{"formula": "Cs₂LiMoF₅", "sg": "P4/mmm", "xc": "r²SCAN+U", "formation energy [eV atom⁻¹]": -2.74}
{"formula": "Cs₂AuInF₆", "sg": "Fm-3m", "xc": "r2SCAN", "formation energy [eV atom⁻¹]": -2.44}
{"formula": "Sr2PtGeO6", "sg": "Fm-3m", "xc": "r2SCAN", "formation energy [eV atom⁻¹]": -2.00}
{"formula": "hexagonal ZrO", "sg": "P-62m", "xc": "r2SCAN", "formation energy [eV atom⁻¹]": -2.90}
{"formula": "PuFe2Si2", "sg": "C2/m", "xc": "r2SCAN", "formation energy [eV atom⁻¹]": -0.44}
{"formula": "MgZrN₂", "sg": "R-3m", "xc": "r2SCAN", "formation energy [eV atom⁻¹]": -1.61}
{"formula": "Cs₂CaSiTe₄", "sg": "I-42m", "xc": "r²SCAN+rVV10", "formation energy [eV atom⁻¹]": -1.06}
{"formula": "BiB₂O₄Br", "sg": "P-1", "xc": "r2SCAN", "formation energy [eV atom⁻¹]": -2.00}